Simulation summary

NaCu(IO3)3 (#2) by r²SCAN => mean Bader charge (Na) 0.91 e, mean Bader charge (Cu) 1.29 e, mean Bader charge (I) 2.68 e, mean Bader charge (O) -1.14 e
VPd3Au2 (#65) by r²SCAN => mean Bader charge (V) 1.21 e, mean Bader charge (Pd) -0.26 e, mean Bader charge (Au) -0.22 e
LaRhPF (P4/nmm) by r²SCAN => mean Bader charge (La) 1.84 e, mean Bader charge (Rh) -0.28 e, mean Bader charge (P) -0.72 e, mean Bader charge (F) -0.84 e
NbVCAs (#186) by r²SCAN => mean Bader charge (Nb) 1.48 e, mean Bader charge (V) 1.35 e, mean Bader charge (C) -1.81 e, mean Bader charge (As) -1.02 e